Task: estimate the r²SCAN result for Y3Rh3In2Sn in Amm2, orthorhombic.
Answer: L* (CIELAB colour) 74, a* coordinate in CIELAB color space -3, CIELAB b* -5 and C* (CIELAB color) 6

Task: estimate the r²SCAN result for Ti4HgGaN2 in P-6m2, hexagonal.
Answer: imaginary part of the interband dielectric function at 0.5 eV 62, imaginary part of the interband dielectric function at 0.75 eV 47, imaginary part of the interband dielectric function at 1 eV 47, imaginary part of the interband dielectric function at 1.25 eV 37, imaginary part of the interband dielectric function at 1.5 eV 26 and imaginary part of the interband dielectric function at 2 eV 20

Q: What does r2SCAN+rVV10 give for C21H15NS in P-1?
A: The electron effective mass at 2° from the a axis is 1.5 mₑ, the conduction-band effective mass at 15° to the b direction is 5.3 mₑ and the electron effective mass at 3° from c* is 24 mₑ.

Task: estimate the r2SCAN+rVV10 result for La6Bi2Sb3Te in C2/m.
Answer: ΔEf -1.53 eV/atom

Q: What does r²SCAN give for Mo2CoNi6 in C2/m, monoclinic?
A: The plasma frequency is 2.32 eV, the root-mean-square Fermi velocity is 1.54 ×10⁵ m/s, the ρλ is 15.6 ×10⁻¹⁶ Ω m², the lowest plasma frequency ωp is 2.02 eV, the maximum plasma frequency is 2.51 eV and the ρ0λ along the best axis is 14.1 ×10⁻¹⁶ Ω m².

Q: What does r²SCAN give for RbScSiO4 in P21/m, monoclinic?
A: The V/N is 14.9 A^3/atom.

Q: What does r2SCAN+rVV10 give for Na3YU2Te6 in C2/m, monoclinic?
A: The principal EFG component Vzz at the Y site is -0.29 ×10²¹ V/m² and the quadrupole asymmetry parameter for yttrium is 0.44.

Task: estimate the HSE06 result for NiF2 in Pbcn, orthorhombic.
Answer: theoretical smallest direct gap 6.16 eV
Experiment gives NiF2 (P42/mnm) a band gap of 9.0 eV.

Task: estimate the r2SCAN+rVV10 result for La2AgScTe5 in Cmc21, orthorhombic.
Answer: mean Bader atomic volume of silver 21.5 Å3, mean Bader atomic volume of lanthanum 23.4 Å3, mean Bader atomic volume of scandium 12.1 Å3 and mean Bader atomic volume of tellurium 38.0 Å3

Q: What does r²SCAN give for Hf2Pd2GaBi in I-42d?
A: The Pugh ratio (K/G) is 2.33, the P-wave velocity VP is 4.20 km s⁻¹, the shear-wave speed cs is 2.19 km s⁻¹, the Debye sound velocity vD is 2.45 km s⁻¹, the Debye temperature θD is 266 K and the minimum phonon thermal conductivity is 0.63 W/m-K.

Task: estimate the r²SCAN result for Ni6In2N in P4/mmm, tetragonal (remark: metallic, and in good metals electrons carry most of the heat).
Answer: Pugh ratio (K/G) 2.80, P-wave velocity VP 5.35 km s⁻¹, shear-wave speed cs 2.63 km s⁻¹, Debye sound velocity vD 2.96 km s⁻¹, Debye temperature θD 385 K and minimum phonon thermal conductivity 1.1 W/m-K

Q: What does r2SCAN+rVV10 give for Ba4SnP4 in P42/nmc?
A: The Ba 5p PDOS per atom integrated over occupied states is 6.0, the normalized first moment of the occupied Ba 5p projected density of states about the VBM is -13.02 eV, the Sn 5s PDOS per atom integrated over occupied states is 1.3, the normalized first moment of the occupied Sn 5s projected density of states about the VBM is -8.04 eV, the Sn 5p PDOS per atom integrated over occupied states is 2.5 and the P 3p PDOS per atom integrated over occupied states is 4.6.

Q: What does r²SCAN give for SrPd2Ge in R-3m, rhombohedral?
A: The R(450 nm) is 45 %, the R(550 nm) is 48 %, the R(633 nm) is 60 % and the R(650 nm) is 65 %.

Q: What does r2SCAN+U+rVV10 give for PbVI4 in C2/m, monoclinic?
A: The unsigned on-site spin magnetic moment (V, w/ SOC) is 2.72 μ_B and the net spin moment with SOC is 3.00 μB per formula unit.

Task: estimate the r²SCAN result for WMoMn2P4 in P-6m2.
Answer: W 5d PDOS per atom integrated over occupied states 5.2, occupied W 5d band center relative to the Fermi level -3.62 eV, Mo 4d PDOS per atom integrated over occupied states 5.4, occupied Mo 4d band center relative to the Fermi level -3.33 eV, Mn 3d PDOS per atom integrated over occupied states 5.8 and occupied Mn 3d band center relative to the Fermi level -2.80 eV

Q: What does HSE06 give for EuMgNiH4 in P213, cubic?
A: The theoretical energy gap is 2.08 eV.